[rVV10] RaGa2Br6 (R3), sheet, 2 layers: me* = 0.88 mₑ
[HSE06] rhombohedral InGa5P6 (R3), neutral vacancy on the phosphorus sublattice (site 1 of 4), 24-atom cell, from the pure elements (remark: doubtful: it includes the strain energy of another functional's geometry): E_f = 3.28 eV